Task: estimate the DFT (r2SCAN) result for hafnium oxide deposited on InGaP2 (remark: a learned potential made the glass; this method failed its lab check).
Answer: insulator density 8.912 g/cc and insulator's high-frequency relative permittivity ε_∞ 4.128

Task: estimate the DFT (r2SCAN) result for amorphous Zr0.9Er0.1O1.67N0.19 on GaN (remark: a learned potential made the glass).
Answer: insulator density 5.782 g/cc and insulator's high-frequency relative permittivity ε_∞ 4.785

Q: What does DFT (r2SCAN) give for La0.7Ba0.3O1.35 deposited on silicon (remark: a learned potential made the glass; this method failed its lab check)?
A: The insulator density is 5.517 g/cc and the insulator's high-frequency relative permittivity ε_∞ is 3.842.

Q: What does DFT (r2SCAN) give for Mg0.7Hf0.3O0.95N0.24 deposited on 4H-SiC (remark: a learned potential made the glass)?
A: The insulator density is 5.596 g/cc and the insulator's high-frequency relative permittivity ε_∞ is 3.796.

Q: What does DFT (r2SCAN) give for Mg0.7Nb0.3O1.24N0.14 deposited on gallium nitride (remark: a learned potential made the glass)?
A: The insulator density is 3.765 g/cc and the insulator's high-frequency relative permittivity ε_∞ is 3.738.

Task: estimate the DFT (r2SCAN) result for Be2Nd2O5 deposited on gallium nitride (remark: a learned potential made the glass).
Answer: insulator density 5.635 g/cc and insulator's high-frequency relative permittivity ε_∞ 3.719

Q: What does DFT (r2SCAN) give for La0.6Ba0.4O1.3 deposited on germanium (remark: a learned potential made the glass; this method failed its lab check)?
A: The insulator density is 5.443 g/cc and the insulator's high-frequency relative permittivity ε_∞ is 3.773.

Q: What does DFT (r2SCAN) give for Ge0.9Hf0.1O1.22N0.52 deposited on 4H-SiC (remark: a learned potential made the glass)?
A: The insulator density is 4.417 g/cc.

Q: What does DFT (r2SCAN) give for amorphous Hf0.9Al0.1O1.19N0.51 on monolayer MoS2 (remark: a learned potential made the glass; this method failed its lab check)?
A: The insulator density is 9.011 g/cc and the insulator's high-frequency relative permittivity ε_∞ is 4.977.

Task: estimate the DFT (r2SCAN) result for Be0.8Hf0.2O1.2 deposited on InGaAs2 (remark: a learned potential made the glass; this method failed its lab check).
Answer: insulator density 4.647 g/cc and insulator's high-frequency relative permittivity ε_∞ 3.065

Q: What does DFT (r2SCAN) give for amorphous Zr0.6Zn0.4O1.6 on 4H-SiC (remark: a learned potential made the glass)?
A: The insulator density is 5.439 g/cc and the insulator's high-frequency relative permittivity ε_∞ is 4.397.

Q: What does DFT (r2SCAN) give for Sm0.7B0.3O1.5 deposited on gallium nitride (remark: a learned potential made the glass)?
A: The insulator density is 6.052 g/cc and the insulator's high-frequency relative permittivity ε_∞ is 3.505.